Calculated properties

Formula, System, Theory, Remark, Result
bare W(110), "reaction C5H14NSi* + NH3 → SiMe3(NMe2) + NH2* at a full inhibitor layer of (dimethylamino)trimethylsilane (bound by SiMe3(NMe2) → SiC5H14N* + ½ H2; 2.0 per nm²), 1.48 nm² cell, gas at 10 Pa", transition-state theory on optB88-vdW//r2SCAN+rVV10, r2SCAN+rVV10 missed its lab check on layers' densities and losses; includes a rearrangement of the surface, Arrhenius activation energy of the reaction from the adsorbed state at 250 °C 1.09 eV; base-10 logarithm of the unimolecular rate constant from the adsorbed state in s⁻¹ at 250 °C 1.6
hydroxylated monoclinic ZrO2(-111) with 4.5 bridging OH nm⁻², "reaction O-H* + Zr(NMe2)4 → O-Zr(NMe2)3* + HNMe2 (Zr(NMe2)4 = tetrakis(dimethylamido)zirconium) at a full inhibitor layer of (dimethylamino)trimethylsilane (bound by SiMe3(NMe2) + H* → SiC3H9* + C2H7N; 3.0 per nm²), less one molecule per cell,, lateral cell area 1.33 nm², under 10 Pa of gas", transition-state theory on optB88-vdW//r2SCAN+rVV10, not checked against measurements; a higher saddle may lie on the way; an unconfirmed saddle; with estimated vibrations, "Arrhenius activation energy of the reaction from the adsorbed state at 250 °C 0.53 eV; base-10 logarithm of the unimolecular rate constant from the adsorbed state in s⁻¹ at 250 °C 7.9; lg(k_rev/s⁻¹), T = 250 °C 3.7; log10 of the reaction probability per surface collision at 250 °C -4.3"
bare Mo(110) surface, "reaction Zr(NMe2)4 → C8H23N4Zr* + H* (by C-H scission; Zr(NMe2)4 = tetrakis(dimethylamido)zirconium), lateral cell area 1.12 nm², under 10 Pa of gas", transition-state theory on optB88-vdW//r2SCAN+rVV10, r2SCAN+rVV10 missed its lab check on sticking probabilities; crowded by its periodic images; with estimated vibrations, "Arrhenius activation energy of the reaction from the adsorbed state at 250 °C 0.36 eV; base-10 logarithm of the unimolecular rate constant from the adsorbed state in s⁻¹ at 250 °C 9.8; lg(k_rev/s⁻¹), T = 250 °C 1.9; log10 of the reaction probability per surface collision at 250 °C 0.0"
bare Ru(0001) surface, "reaction [C4H6O]H* + RuO4 → [C4H6O]ORuO2(OH)* at a full inhibitor layer of butanal (bound by butanal → C4H7O* + ½ H2; 3.8 per nm²), lateral cell area 1.57 nm², under 10 Pa of gas", transition-state theory on r2SCAN+rVV10, "not checked against measurements; its electronic state is in doubt; the adsorbed precursor is ionized, so this holds only at about one per cell; with estimated vibrations", Arrhenius activation energy of the reaction from the adsorbed state at 250 °C 0.46 eV; log10 of the prefactor of the reaction from the adsorbed state in s⁻¹ at 250 °C 11.4; base-10 logarithm of the unimolecular rate constant from the adsorbed state in s⁻¹ at 250 °C 6.9
a-Al2O3 with an OH site density of 7.2 sites/nm², "reaction Mo(cht)(CO)3 → Mo(cht)(CO)2* + CO (Mo(cht)(CO)3 = tricarbonyl(cycloheptatriene)molybdenum) at a full inhibitor layer of bis(dimethylamino)dimethylsilane (bound by SiMe2(NMe2)2 + H* → SiC4H12N* + C2H7N; 1.8 per nm²), less one molecule per cell,, lateral cell area 1.11 nm², under 10 Pa of gas", transition-state theory on HSE06-D3(BJ)//r2SCAN+rVV10, not checked against measurements; one patch of a glass that a learned potential made; the slab has a lower form; with estimated vibrations, "Arrhenius activation energy of the reaction from the adsorbed state at 250 °C 1.59 eV; base-10 logarithm of the unimolecular rate constant from the adsorbed state in s⁻¹ at 250 °C -2.2; lg(k_rev/s⁻¹), T = 250 °C 6.7; log10 of the reaction probability per surface collision at 250 °C -11.1"
a-SiO2 with an OH site density of 4.1 sites/nm², "reaction O-H* + GaMe3 → O-GaMe2* + CH4 (GaMe3 = trimethylgallium), lateral cell area 1.45 nm², under 10 Pa of gas", transition-state theory on optB88-vdW//r2SCAN+rVV10, r2SCAN+rVV10 missed its lab check on sticking probabilities; one patch of a glass that a learned potential made; the slab has a lower form, "Arrhenius activation energy of the reaction from the adsorbed state at 250 °C 0.16 eV; base-10 logarithm of the unimolecular rate constant from the adsorbed state in s⁻¹ at 250 °C 11.1; lg(k_rev/s⁻¹), T = 250 °C -1.6; log10 of the reaction probability per surface collision at 250 °C -0.7"
bare Cu(111), "reaction RuO4 → RuO3* + O* at a full inhibitor layer of diethyl sulfide (bound by Et2S → C4H9S* + ½ H2; 2.7 per nm²), 1.48 nm² cell, gas at 10 Pa", transition-state theory on r2SCAN+rVV10, "not checked against measurements; from a constrained structure, not a true saddle; the inhibitors move aside, over an unknown barrier; with estimated vibrations", "Arrhenius activation energy of the reaction from the adsorbed state at 250 °C 0.63 eV; log10 of the prefactor of the reaction from the adsorbed state in s⁻¹ at 250 °C 13.2; base-10 logarithm of the unimolecular rate constant from the adsorbed state in s⁻¹ at 250 °C 7.1; lg(k_rev/s⁻¹), T = 250 °C 10.7; log10(r_fwd / s⁻¹) per site at 250 °C, reverse reaction neglected 4.3"
amorphous Si3N4 with 4.3 NH2 and 4.3 NH per nm², "reaction N-H* + Ru(cymene)(chd) → N-Ru(cymene)(chd·H)* (Ru(cymene)(chd) = (1,3-cyclohexadiene)(p-cymene)ruthenium) at a full inhibitor layer of acetic acid (bound by AcOH + NH2* → C2H3O2* + NH3; 4.3 per nm²), less one molecule per cell,, 1.16 nm² cell, gas at 10 Pa", transition-state theory on HSE06-D3(BJ)//r2SCAN+rVV10, not checked against measurements; a spectator ligand has slipped on or left its metal; an unconfirmed saddle; its edge-sharing tetrahedra may be unusually reactive; one patch of a glass that a learned potential made; the slab has a lower form; with estimated vibrations, "Arrhenius activation energy of the reaction from the adsorbed state at 250 °C 2.43 eV; base-10 logarithm of the unimolecular rate constant from the adsorbed state in s⁻¹ at 250 °C -9.2; lg(k_rev/s⁻¹), T = 250 °C 4.2; log10(r_fwd / s⁻¹) per site at 250 °C, reverse reaction neglected -15.0"
a-TiO2 with an OH site density of 4.1 sites/nm², "reaction O-H* + Ru(tmm)(CO)3 → O-Ru(CO)3(tmm·H)* (Ru(tmm)(CO)3 = tricarbonyl(trimethylenemethane)ruthenium) at a full inhibitor layer of ethanol (bound by EtOH + OH* → C2H5O* + H2O; 4.1 per nm²), less one molecule per cell,, lateral cell area 1.46 nm², under 10 Pa of gas", transition-state theory on r2SCAN+rVV10, not checked against measurements; one patch of a glass that a learned potential made; with estimated vibrations, "Arrhenius activation energy of the reaction from the adsorbed state at 250 °C 1.31 eV; log10 of the prefactor of the reaction from the adsorbed state in s⁻¹ at 250 °C 12.6; base-10 logarithm of the unimolecular rate constant from the adsorbed state in s⁻¹ at 250 °C -0.1; lg(k_rev/s⁻¹), T = 250 °C 2.4; log10(r_fwd / s⁻¹) per site at 250 °C, reverse reaction neglected -8.5"
amorphous HfO2 with 6.7 OH per nm², "reaction OH* + toluidine → C7H8N* + H2O (toluidine = p-toluidine), 1.19 nm² cell, gas at 10 Pa", transition-state theory on rev-vdW-DF2//r2SCAN+rVV10, this method missed its lab check on sticking probabilities; one patch of a glass that a learned potential made; with estimated vibrations, Arrhenius activation energy of the reaction from the adsorbed state at 250 °C 0.93 eV; base-10 logarithm of the unimolecular rate constant from the adsorbed state in s⁻¹ at 250 °C 3.8; log10 of the reaction probability per surface collision at 250 °C -8.2
"Si(100)-(2×1), with one Cl on each dimer atom", "reaction SiCl4 → SiCl3* + Cl* (opening one of the surface's Si-Si bonds), 1.18 nm² cell, gas at 10 Pa", transition-state theory on rev-vdW-DF2//r2SCAN+rVV10, this method missed its lab check on sticking probabilities, "Arrhenius activation energy of the reaction from the adsorbed state at 250 °C 3.53 eV; base-10 logarithm of the unimolecular rate constant from the adsorbed state in s⁻¹ at 250 °C -21.9; lg(k_rev/s⁻¹), T = 250 °C -1.3; log10(r_fwd / s⁻¹) per site at 250 °C, reverse reaction neglected -31.9"
2×1 reconstruction of the Si0.5Ge0.5 (100) surface terminated with one hydrogen per dimerized atom, "reaction Ge-H* + SiHCl3 → Ge-Cl* + SiH2Cl2, lateral cell area 1.22 nm², under 10 Pa of gas", transition-state theory on optB88-vdW//r2SCAN+rVV10, r2SCAN+rVV10 missed its lab check on sticking probabilities; one random arrangement of the alloy, "Arrhenius activation energy of the reaction from the adsorbed state at 250 °C 1.21 eV; base-10 logarithm of the unimolecular rate constant from the adsorbed state in s⁻¹ at 250 °C 0.7; lg(k_rev/s⁻¹), T = 250 °C 1.8; log10 of the reaction probability per surface collision at 250 °C -12.2"
"AlN(0001), with NH2 on three in four of the top Al atoms and NH3 on the rest", "reaction Mo(PhEt)2 → Mo(PhEt)* + PhEt (Mo(PhEt)2 = bis(ethylbenzene)molybdenum), 1.00 nm² cell, gas at 10 Pa", transition-state theory on rev-vdW-DF2//r2SCAN+rVV10, "this method missed its lab check on sticking probabilities; a lower path may exist; from a constrained structure, not a true saddle; the polar slab has an unscreened field; with estimated vibrations", Arrhenius activation energy of the reaction from the adsorbed state at 250 °C 1.50 eV; base-10 logarithm of the unimolecular rate constant from the adsorbed state in s⁻¹ at 250 °C -3.3
Cu2O(100) with 5.6 bridging OH per nm² (a model of copper's native oxide), "reaction pyridine → C5H4N* + H* (by C-H scission), 1.43 nm² cell, gas at 10 Pa", transition-state theory on r2SCAN+rVV10, this method missed its lab check on sticking probabilities, "Arrhenius activation energy of the reaction from the adsorbed state at 250 °C 1.48 eV; log10 of the prefactor of the reaction from the adsorbed state in s⁻¹ at 250 °C 12.7; base-10 logarithm of the unimolecular rate constant from the adsorbed state in s⁻¹ at 250 °C -1.5; lg(k_rev/s⁻¹), T = 250 °C 1.6; log10(r_fwd / s⁻¹) per site at 250 °C, reverse reaction neglected -7.0"
"W native oxide, modeled as a-WO3 with 4.1 OH/nm²", "reaction O-H* + Ru(tmm)(CO)3 → O-Ru(CO)3(tmm·H)* (Ru(tmm)(CO)3 = tricarbonyl(trimethylenemethane)ruthenium) at a full inhibitor layer of butylphosphonic acid (bound by BuPO3H2 + OH* → PC4H10O3* + H2O; 1.4 per nm²), less one molecule per cell,, lateral cell area 1.46 nm², under 10 Pa of gas", transition-state theory on r2SCAN+rVV10, "not checked against measurements; from a constrained structure, not a true saddle; one patch of a glass that a learned potential made; with estimated vibrations", "Arrhenius activation energy of the reaction from the adsorbed state at 250 °C 0.51 eV; log10 of the prefactor of the reaction from the adsorbed state in s⁻¹ at 250 °C 13.0; base-10 logarithm of the unimolecular rate constant from the adsorbed state in s⁻¹ at 250 °C 8.1; lg(k_rev/s⁻¹), T = 250 °C 2.1; log10(r_fwd / s⁻¹) per site at 250 °C, reverse reaction neglected 0.8"
bare Co(0001) surface, "reaction Hf(NMe2)4 → Hf(NMe2)3* + NMe2* (Hf(NMe2)4 = tetrakis(dimethylamido)hafnium) at a full inhibitor layer of butanethiol (bound by BuSH → C4H9S* + ½ H2; 6.1 per nm²), lateral cell area 1.47 nm², under 10 Pa of gas", transition-state theory on rev-vdW-DF2//r2SCAN+rVV10, "not checked against measurements; a structure isn't fully relaxed; a surface atom is drawn up, over an unknown barrier; an inhibitor lifts off the surface, over an unknown barrier; from a constrained structure, not a true saddle; includes a rearrangement of the surface; the inhibitors move aside, over an unknown barrier; with estimated vibrations", Arrhenius activation energy of the reaction from the adsorbed state at 250 °C 4.65 eV; base-10 logarithm of the unimolecular rate constant from the adsorbed state in s⁻¹ at 250 °C -34.9; log10 of the reaction probability per surface collision at 250 °C -51.0
bare Rh(111) surface, "reaction HfCl4 → HfCl3* + Cl*, lateral cell area 0.99 nm², under 10 Pa of gas", transition-state theory on r2SCAN+rVV10, this method missed its lab check on sticking probabilities; r2SCAN+rVV10's magnetism here may be an artefact, "Arrhenius activation energy of the reaction from the adsorbed state at 250 °C 0.20 eV; log10 of the prefactor of the reaction from the adsorbed state in s⁻¹ at 250 °C 12.7; base-10 logarithm of the unimolecular rate constant from the adsorbed state in s⁻¹ at 250 °C 10.8; lg(k_rev/s⁻¹), T = 250 °C 11.2; log10(r_fwd / s⁻¹) per site at 250 °C, reverse reaction neglected 4.1"